Computed values

compound; case; theory; remark; result
OH-functionalized amorphous SiO2 at 4.1 OH/nm²; "etch step (*O)SiF3 + CHF3(g) → *OCHF2 + SiF4(g) (CHF3 breaking the last Si-O back bond; once the site has reacted with 2 HF), at the Si atom initially coordinated to three F at 1.56, 1.57 and 1.57 Å and one O at 1.60 Å, breaking the 1.60 Å bond, 1.45 nm² supercell"; HSE06-D3(BJ)//r2SCAN+rVV10; "r2SCAN+rVV10 missed its lab check on barriers; one patch of a glass that a learned potential made; one site of one small amorphous model; the saddle may be that of another motion; the surface is metastable, as it has a lower form"; "activation barrier (from the adsorbed state) 2.22 eV; transition-state energy (relative to the separated reactants) 1.98 eV; reverse barrier (from the adsorbed products) 2.01 eV; overall barrier (largest rise from any state to a later one, desorption included) 2.22 eV"
otherwise H-covered Ge(110); "reaction Si2H5* + H* → SiH2* + SiH4(g) (elimination from an adsorbed fragment; the group's SiH3 leaves with the other site's H) at two bonded surface atoms (Ge-Si2H5 and Ge-H), 1.36 nm² cell"; RPBE//r2SCAN+rVV10; not checked against measurements; activation barrier 2.03 eV